Formula	Space group	System	Theory	Surface energy [J/m²]
Co2PtNi3Al6(100)	P2/m	6.1 Å film	r²SCAN	1.99